Task: estimate the DD-PBE0 on HSE06 geometries result for the complex formed by fluorine in an interstitial position and a tin-on-gallium substitution in wurtzite GaN (charge +1, spin 1/2, about C1 symmetry, nucleus: F with 1 Ga at 1.90 Å, 1 N at 2.16 Å and 1 Sn at 2.23 Å, part of the defect, 2.16 Å from the atom with the most spin).
Answer: Fermi contact hyperfine constant for ¹⁹F 313 MHz, anisotropic ¹⁹F hyperfine constant b (A∥ = a + 2b) 120 MHz and N↑ − N↓ in the atom's Voronoi cell 0.063 electrons

Task: estimate the PBEsol on HSE06 geometries result for the complex formed by a nitrogen-on-oxygen substitution and a fluorine-on-oxygen substitution in m-ZrO₂ (charge +1, spin 1/2, on the O site with 3 Zr at a mean 2.09 Å and the O site with 3 Zr at a mean 2.09 Å, about C1 symmetry, nucleus: F with 3 Zr at 2.17 to 2.35 Å, part of the defect, 2.6 Å from the atom with the most spin) (remark: this charge is never the stable one; in a test radical the isotropic part was over 25% off the all-electron value).
Answer: Fermi contact hyperfine constant for ¹⁹F -7.80 MHz and anisotropic ¹⁹F hyperfine constant b (A∥ = a + 2b) -2.73 MHz

Q: What does r2SCAN on HSE06 geometries give for B on Si's site next to F on O's site in HfSiO4 (I41/amd) (charge -1, spin 1/2, about Cs symmetry, nucleus: F with 2 Hf at 2.06 to 2.18 Å, part of the defect, 2.64 Å from the atom with the most spin) (remark: this charge is never the stable one; in a test radical the isotropic part was over 25% off the all-electron value)?
A: The Fermi contact hyperfine constant for ¹⁹F is -1.94 MHz and the anisotropic ¹⁹F hyperfine constant b (A∥ = a + 2b) is 1.54 MHz.